DFT results

cubic antiperovskite Ca$_3$NP | GGA-PBE | incompressibility: 63 GPa
rock salt magnesium monoxide, (001) facet, 12.7 Å film | rigid-ion Morse (force field) | surface energy: 1.1 J/m^2 [experiment: surface energy = 1.15 J/m² (single crystal, (001) face, 298 K, in air, cleavage)]
LaCoSi in P4/nmm, (100) facet, 4.1 Å film | vdW-DF-C09 | largest atomic spin magnetic moment: 0.000 μ_B
Sn$_2$GeSe$_6$ in C2/m | PET-OMAD-S+D3(BJ) (machine-learned potential) | E$_{form}$: -0.3 eV per atom
ferruccite (sodium borofluoride) in Cmcm, (001) facet, 13.7 Å film | GGA-PBE (remark: doubtful: it includes the strain energy of another functional's geometry) | surface energy: 0.1 J/m^2
TaTi$_2$Se$_6$ in C2/m, nanosheet, 2 layers | r²SCAN+SOC | work function Φ: 5.1 eV
BaLaGaO$_4$ in I4mm, (100) facet, 4.0 Å film | PBE0@PBE | calculated electronic band gap: 4.7 eV
TaNbO5 in Pmn21, (100) surface, 3.9 Å film | GGA-PBEsol | calculated electronic band gap: 2.6 eV
ordered TiGe$_{0.5}$Si$_{1.5}$ in C2, neutral titanium vacancy (V$_{Ti}$) (next to 3 Ge and 7 Si), 36-atom cell | GGA-PBE | density of states within about 0.4 eV of the Fermi energy: 0.417 states/eV per atom
AlBAs$_2$ in R3m, (11-20) facet, 5.5 Å film | GGA-PBE (remark: doubtful: it includes the strain energy of another functional's geometry) | surface energy: 0.5 J/m^2
TiMo$_2$ in Fmmm, (010) facet, 11.4 Å film | GGA-PBE | calculated electronic band gap: 0.0 eV
RuNi in R-3m, (10-10) facet, 5.2 Å film | r²SCAN | density of states within about 0.2 eV of the Fermi energy: 1.753 states/eV per atom
CuMg in Pm-3m, gold substitutional on magnesium (Au$_{Mg}$), 1 in 16 | r²SCAN | density of states within about 0.4 eV of the Fermi energy: 0.273 states/eV per atom
PbSi$_4$C$_5$ in R3m | GGA-PBE | calculated HOMO-LUMO gap: 0.000 eV
zinc blende cadmium(II) telluride | HSE06@PBE | calculated widest gap in the density of states around E$_F$: 1.327 eV | calculated HOMO-LUMO gap: 1.327 eV [experiment: band gap = 1.5 eV (zinc blende)]
MnP-type NiSi in Pnma | RPBE | density of states within about 0.4 eV of the Fermi energy: 0.288 states/eV per atom
LiCuAl$_{10}$O$_{16}$ in P2/m | rigid-ion Morse (force field) | arithmetic mean of the Voigt and Reuss shear moduli: 114.4 GPa | isotropic Young's modulus in the Voigt–Reuss–Hill (VRH) scheme: 297.6 GPa | highest Γ-point phonon frequency of the simulation cell: 932.1 cm-1 | E$_{mix}$ (ref. LiAl$_5$O$_8$ and CuAl$_5$O$_8$, both Pmna): 0.311 meV per atom
α-NiS in P63/mmc, (10-10) surface, 11.9 Å film | GGA-PBE | surface energy: 0.4 J/m^2
KNaTiO$_3$ in C2/c | LDA | calculated widest gap in the density of states around E$_F$: 3.612 eV | calculated HOMO-LUMO gap: 3.612 eV
rutile-type manganous fluoride, (001) facet, 9.9 Å film | GGA-PBEsol (remark: not the ground state; doubtful: differences from other cells or methods may come from unequal k-meshes, smearings or other settings) | largest atomic spin magnetic moment: 3.976 μ_B
mercury(II) sulfate (HgSO$_4$) in Pmn2$_1$, (100) facet, 9.8 Å film | GGA-PBE | calculated E$_g$^dir: 1.927 eV
ordered InAs$_{0.25}$P$_{0.75}$ in Cm | PET-OMat-S (machine-learned potential) | atomic volume: 27 Å^3/atom
WMoO6 in P4cc | B3LYP | calculated widest gap in the density of states around E$_F$: 2.272 eV | calculated HOMO-LUMO gap: 2.272 eV
In$_3$GaTeSe$_3$ in Cm | SevenNet-0+D3(BJ) (machine-learned potential) (remark: without LO-TO splitting) | highest Γ-point phonon frequency: 240 cm-1
ordered Mg$_{0.2}$Zn$_{0.8}$S in I-4, (100) facet, 4.3 Å film | GGA-PBEsol | surface energy: 0.8 J/m^2
ZrNbN$_2$ in P-6m2, sulfur substitutional on nitrogen (S$_{N}$), 1 in 18 | r²SCAN | density of states within about 0.4 eV of the Fermi energy: 0.377 states/eV per atom
thallium bismuth ditelluride (TlBiTe$_2$) in R-3m, (10-10) facet, 7.9 Å film | WC | valence band maximum below the vacuum level: 4.5 eV
Si$_3$GeSn$_2$ in Imm2, phosphorus substitutional on silicon (P$_{Si}$) (next to 4 Sn), 1 in 15 | GGA-PBEsol | length of lattice vector a: 4.113 Å | cell parameter along the b axis: 4.155 Å | c lattice constant: 17.46 Å | average bond length at the dopant site (4 nearest neighbors): 2.585 Å | volume change per atom: 0.052 %
Ti3GeO8 in Cm, neutral O vacancy (site 6 of 8), 36-atom cell, from the pure elements | optB88-vdW (remark: doubtful: it includes the strain energy of another functional's geometry) | energy of formation: 5.2 eV
Pt$_8$In$_2$As in P4/mmm, gallium substitutional on indium (Ga$_{In}$), 1 in 8 | PET-MAD-S 1.6 (machine-learned potential) | ΔE$_{sub}$: 0.1 eV
wurtzite BeO in P63mc, (10-10) surface, 4.7 Å film | GGA-PBEsol | average nearest-neighbor distance: 1.515 Å | height difference between the highest and lowest nuclei in the film: 3.420 Å | smallest interatomic separation: 1.511 Å
Nb in Im-3m, (001) surface, 14.7 Å film | WC | density of states within about 0.2 eV of the Fermi energy: 1.154 states/eV per atom